reaction MoH2Cp2* → MoHCp2* + H* on Mo(110) precovered with 1.7 (Cp) per nm², 1.75 nm² cell by optB88-vdW//rev-vdW-DF2 (remark: the same calculation in rev-vdW-DF2 missed its lab check on clean surfaces' barriers) => activation barrier from the adsorbed reactant 0.35 eV, energy of the transition state relative to the gas-phase reactant -3.65 eV
RuF₂⁻ + Cl dissociation channel of electron attachment to an isolated RuF₂Cl molecule by PBE0-D3(BJ)//ωB97X-D3(BJ) (remark: not checked against measurements) => thermochemical threshold energy at 0 K 0.70 eV
antipolar orthorhombic (Pbca) Hf0.5Zr0.5O2 with Si on 6.25% of the cation sites, stress-free, one quasi-random Hf15Zr15Si2O64 cell by r2SCAN+rVV10 => volume per cation site 32.86 Å³
hydroxylated (1̄11) surface of monoclinic HfO₂ with 2.3 terminal OH/nm² and 2.3 bridging OH/nm², band of the Zn-O stretch of O bonded to two Hf and Zn (mixed with the motion of the slab's own bonds; 2 modes per cell) at the reacting site after the step O-H* + ZnEt2 → O-ZnEt* + C2H6, 1.3 nm² cell by rev-vdW-DF2 (remark: not checked against measurements; the product may have lower forms; less sure, as it couples to atoms that were held) => infrared intensity (per cell, field normal to the surface) 51 km/mol